Computed values

r²SCAN gives Cs3Pb4O6 (R3) a magnetic moment of 0.07 μB per atom.
r2SCAN+rVV10 gives BrF2Gd (#166) a magnetic moment of 1.75 μB per atom.
GGA-PBE gives thortveitite-type As2Cd2O7 a volumetric mass density of 5.12 g/cc, a decomposition energy (negative if stable) of 5 meV atom⁻¹ and an E_coh per atom of 3.89 eV/atom.
r2SCAN+rVV10 gives WO(PO4) (Pnma) a volumetric mass density of 4.98 g/cc, a decomposition energy (negative if stable) of 10 meV atom⁻¹, an E_coh per atom of 6.05 eV/atom and a D(E_F) of 0.27 per eV per atom.
r2SCAN+rVV10 gives AlClS (#160) a volumetric mass density of 2.57 g/cc, a decomposition energy (negative if stable) of 54 meV atom⁻¹ and an E_coh per atom of 4.18 eV/atom. Measurements on AlClS (orthorhombic) find a density of 1.87 g/cm³.
r2SCAN with independent particles and HSE06's gap, at 589 nm predicts that Ca2H4SrTe (#123) (gap: HSE06, wavelength: 589, thickness: 500) has a refractive index at 589 nm (for photon energies below the direct gap) of 2.36 and a Δn at 589 nm (for hν < direct E_g) of 0.003.
r²SCAN predicts that Ga3Pd7 (#12) has a volumetric mass density of 10.82 g/cc, a decomposition energy (negative if stable) of 1 meV atom⁻¹, an E_coh per atom of 4.31 eV/atom and a D(E_F) of 0.28 per eV per atom.
r²SCAN predicts that Al2Fe5Ti (#141) has a volumetric mass density of 6.19 g/cc, a decomposition energy (negative if stable) of 46 meV atom⁻¹, an E_coh per atom of 4.60 eV/atom and a D(E_F) of 0.57 per eV per atom.